First-principles data

ZnPd(NH3)4(C2O4)2·4H2O (space group I222, No. 23)
functional: r²SCAN+rVV10
average volume of nitrogen atoms by Bader partitioning: 15.4 Å³
average volume of hydrogen atoms by Bader partitioning: 2.5 Å³
average volume of zinc atoms by Bader partitioning: 8.6 Å³
average volume of palladium atoms by Bader partitioning: 21.7 Å³
average volume of carbon atoms by Bader partitioning: 5.4 Å³
average volume of oxygen atoms by Bader partitioning: 17.6 Å³

Sc6Ga2C (space group Fm-3m, No. 225)
functional: r²SCAN
magnetic moment: 0.12 μB per atom